First-principles data

InP (space group F-43m), P-site O at a perfect 60° dislocation with P core, Burgers vector 1/2⟨110⟩, line along ⟨110⟩, glide plane (111), core structure: glide set, with a 5/7 ring and a single period, one defect per 16.7 Å of line by DFT (r2SCAN) => distance from O to its nearest atom (at the core, charge +1) 2.12 Å, Löwdin charge of O (at the core, charge +1) -0.76 e, distance of its best site from the core's centre (charge +1) 1.7 Å, excess Voronoi volume of its best site in the clean core (charge +1) -9.4 %